First-principles data

crystal; theory; remark; ΔE_rxn (electronic) [eV]; ΔG at 200 °C with each gas at 1 bar [eV]; ΔG at 300 °C with each gas at 1 bar [eV]; ΔG at 400 °C with each gas at 1 bar [eV]
reaction WH2Cp2(g) + 13 O2(g) → W(s) + 10 CO2(g) + 6 H2O(g); rev-vdW-DF2; this method missed its lab check, putting depositions too far uphill; -55.40; -56.04; -56.28; -56.53